DFT results

According to r2SCAN, an In atom (with a share of the trapped electrons; neighbours O at 2.09, 2.09 and 2.15 Å; nearest metal Ga at 2.62 Å; 3.93 Å from the defect) at interstitial H (charge -1; as a hydroxyl; nearest metals Ga at 2.2 Å, In at 2.5 Å, Zn at 2.6 Å, Ga at 2.7 Å and Ga at 2.8 Å) in melt-quenched amorphous InGaZnO4 (quench rate 3 K/ps) (remark: a learned potential made the glass; it may ionize in a larger cell; metals trap two of the electrons, and in HSE06 such forms are almost never as stable as charge +1; includes a lasting rearrangement of the glass) has a sphere-projected s population difference for the same atom (defective minus defect-free) of 0.21.